Simulation summary

AgHfTeSe [R3m], at p = 8 GPa by LAK => density of states N(E) averaged over approximately EF ± 0.2 eV 0.472 states/eV per atom, avg. Fermi velocity vF 4.973 10⁵ m/s
PbSiGe2 [P-4m2], applied [100]–[001] shear of +1.5% by rSCAN => density of states N(E) averaged over approximately EF ± 0.2 eV 0.055 states/eV per atom
RhLi [P-6m2] by GGA-PBEsol => density of states N(E) averaged over approximately EF ± 0.2 eV 0.764 states/eV per atom, avg. Fermi velocity vF 4.361 10⁵ m/s
VWN2 [P63/mmc] by LAK => density of states N(E) averaged over approximately EF ± 0.2 eV 0.251 states/eV per atom